Within GGA-PBEsol, Sr5CaSnGeO2 (Amm2) is found to have a crystallographic density Dx of 4.669 g/cm³, an avg. NN distance rNN of 2.654 Å, a lattice constant a of 5.041 Å, a b of 9.821 Å, a c-axis lattice parameter of 10.08 Å and an average distance from Sr to its 2 nearest neighbors of 2.532 Å.

Within GGA-PBEsol, the (10-10) facet of wurtzite InAs (P63mc) (film thickness 11.2 Å) is found to have a γ_surf of 0.5 J m-2. As measured, InAs (F-43m) has a surface energy of 0.43 J/m² (single crystal, (110) face, indentation).